Q: What does r2SCAN give for an ordered alloy formed by replacing 1 out of every 32 Si atoms with B in Si (Fd-3m) (neutral Si31B cell of symmetry I-43m, in shear on (111) along [11-2], other stresses relaxed)?
A: The volumetric strain at a shear strain of 1.4% is 0.0 %, the volumetric strain at a shear strain of 3.5% is 0.0 %, the volumetric strain at a shear strain of 7% is -0.1 %, the volumetric strain at a shear strain of 10.5% is -0.3 %, the volumetric strain at a shear strain of 14% is -0.5 % and the volumetric strain at a shear strain of 17.5% is -0.9 %.

Task: estimate the r2SCAN result for GaAs (F-43m) (in tension along [100], other stresses relaxed).
Answer: dilatation at 1% applied strain in tension 0.4 %, dilatation at 2.5% applied strain in tension 1.0 %, dilatation at 5% applied strain in tension 2.2 %, dilatation at 7.5% applied strain in tension 3.4 %, dilatation at 10% applied strain in tension 4.8 % and dilatation at 12.5% applied strain in tension 6.3 %

Task: estimate the r2SCAN result for an ordered alloy formed by replacing 1 out of every 8 N atoms with P in AlN (P6_3mc) (wurtzite structure, neutral Al8N7P cell of symmetry P3m1, in tension along [0001], other stresses relaxed).
Answer: dilatation at 11.9% applied strain in tension 8.5 % and dilatation at 12.5% applied strain in tension 9.1 %